Simulation summary

Crystal; Symmetry; Case; Theory; Remark; Dissolution energy of Rh, referenced to bulk Rh [eV]
NW; Pm3̄m; Rh interstitial; DFT-r2SCAN; not checked against measurements; 2.38